First-principles data

compound; system; functional; remark; initial-state contribution to the In 1s binding energy shift from the average over In atoms in the defect-free film [eV]; change in the atom's initial-state In 1s binding energy on introducing the defect [eV]
amorphous phase of In-Ga-Zn-O with 3:2:1 cation stoichiometry; "In atom (bonded to 6 O; 3.42 Å from the defect) at interstitial H (charge +1; as a hydroxyl; nearest metals Ga at 2.4 Å, In at 2.5 Å, In at 2.8 Å, In at 2.9 Å and In at 3.0 Å)"; r2SCAN meta-GGA; "not checked against measurements; a learned potential made the glass; without the cell's charged background, about 0.2 eV higher per unit of positive charge; with the core hole its sign may differ"; 0.11; 0.11
amorphous indium gallium oxide with an atomic In:Ga ratio of 2:1; "In atom (bonded to 5 O and 1 H; to 6 O without the defect; 1.92 Å from the defect) at an O vacancy holding one H (charge -1; as H on metal; the missing O was bonded to 2 In and 1 Ga; nearest metals In at 1.9 Å, In at 2.0 Å, Ga at 2.8 Å, In at 3.4 Å and In at 3.4 Å)"; r2SCAN meta-GGA; "not checked against measurements; a learned potential made the glass; it may ionize in a larger cell; metals trap two of the electrons, and in HSE06 such forms are almost never as stable as charge +1; includes a lasting rearrangement of the glass; without the cell's charged background, about 0.2 eV higher per unit of positive charge; with the core hole its sign may differ"; -0.14; 0.23